First-principles data

When CdHgS2(010) (space group Pmc2_1, orthorhombic) (slab thickness = 14.3 Å) is calculated with HSE06 hybrid DFT, the mean distance to the nearest neighbour is 2.504 Å, the distance between the film's outermost nuclei is 12.40 Å and the shortest distance between two atoms is 2.403 Å.